compound; space group; case; theory; remark; nearest-neighbor Cu-P distance (charge state +1) [Å]; off-center displacement of Cu (charge state +1) [Å]; nearest-neighbor Cu-P distance (charge state 0) [Å]; off-center displacement of Cu (charge state 0) [Å]
InAl3P4; P-43m; Cu on In's site, an ordered alloy; DFT-r2SCAN; this charge state isn't settled; 2.33; 0.01; 2.30; 0.09